Simulation summary

Task: estimate the PBEsol ΔSCF on r2SCAN geometries result for S on Si's site next to Sb on Si's site in diamond cubic Si in Fd-3m (charge +1, atom: Sb with 3 Si at 2.55 Å and 1 S at 3.23 Å, part of the defect) (remark: such values missed their lab check, which had only other elements; one k-point can split like atoms by about 0.3 eV).
Answer: ΔE$_{B}$(Sb 3d) relative to Sb_Si (q = +1) -0.85 eV